Calculated properties

Formula	Symmetry	Case	Theory	Remark	Mean in-plane tensile surface stress [N/m]
Cs1 Cu5 Se3	Pmma	(001) facet, Cs termination above 2 Se	r2SCAN	The ionisation energy lies outside the usual range, so it may be wrong	-0.2